Computed values

When cubic La3Bi(100) surface (Pm-3m, #221) is calculated with PBE, the surface energy γ is 0.7 J/m^2. When orthorhombic Ac2Rh5B4(010) surface (Fmmm, #69) is calculated with r2SCAN, the surface energy γ is 1.6 J/m^2. When the (0001) surface of Hf6Ti5N12 (R-3m) is calculated with r2SCAN, the surface energy γ is 0.1 J/m^2. When monoclinic K2Cu11S7 (C2, #5) is calculated with r2SCAN, the atomic volume is 17 Å^3/atom. When rhombohedral Ac2CuSiH3 (R3m, #160) is calculated with r2SCAN, the atomic volume is 18 Å^3/atom. When deuterium dissolved in a dilute W–Ru alloy (20 ppm Ru) at 300 °C is calculated with PBE, the binding energy of the trapping center is 0.293 eV. We ran r²SCAN+rVV10 on SrThIr (Cmcm) and found that its ΔE_f is -0.6 eV/atom. We ran G0W0@r²SCAN on scheelite-type BaWO4 (start: r²SCAN) and found that its lowest direct QP gap from one-shot GW starting from r2SCAN is 7.42 eV and its difference between the direct and fundamental band gaps (G0W0 from r2SCAN) is 0.06 eV.